Task: estimate the r2SCAN ΔSCF on r2SCAN+rVV10 geometries result for a surface Rh atom (bonded to 9 Rh, and to W of the adsorbate; 0.1 Å above the adsorbate-free surface's top heavy atom) beside the adsorbed product of the step WCl5 → WCl4* + Cl* on adsorbate-free Rh(111) (θ = 1.01 nm⁻²) (remark: its lab check passed, but had no case like this; the product may have lower forms).
Answer: Rh 3d5/2 binding energy (referenced to the Fermi level, calibrated to one measured line) 307.60 eV, Rh 3d5/2 chemical shift referenced to the substrate's own Rh 3d5/2 line 0.38 eV, initial-state Rh 3d5/2 chemical shift referenced to the substrate signal 0.08 eV and final-state component of the Rh 3d5/2 CLS (referenced to the substrate line) 0.30 eV